First-principles data

Compound & Space group & System & Functional & Result \\
\hline
CoPtAsI & P3m1, #156 & - & SevenNet-0 (machine-learned potential) & atomic volume 19.6 Å3/atom \\
ferroelectric LiTaO3 & R3c, #161 & -0.5% uniaxial strain along [11-20] & LDA & strain energy Es 0.176 meV atom⁻¹; uniaxial stress (+ tensile, − compressive) -1.092 GPa \\